First-principles data

crystal	functional	remark	work of separation [J/m2]
TmTl(100) [Pm-3m]/Sr2Si(001) [Pnma] interface, lattice match 2	r²SCAN+rVV10	this method failed a lab check: work of separation	1.35
WN(0001) [P-6m2]/MoS2(0001) [R3m] interface	r²SCAN+rVV10	this method failed a lab check: work of separation	1.45